{"compound": "CsLiCdS2", "space_group": "P3m1, No. 156", "method": "PBEsol", "ΔHf [eV atom⁻¹]": -1.04}